{"compound": "α-Al₂O₃", "space_group": "R3̄c", "system": "(Si_Al + Hᵢ) complex, charge -1, spin 1/2, about C3 symmetry, nucleus: Al with 6 O at 1.78 to 1.99 Å, 3.94 Å from the atom with the most spin, mean of 3 alike", "method": "r2SCAN on HSE06 geometries", "remark": "the isotropic part lacks core polarization", "²⁷Al Fermi contact coupling A_iso [MHz]": 5.74, "²⁷Al dipolar hyperfine coupling b (A∥ = a_iso + 2b) [MHz]": 0.49}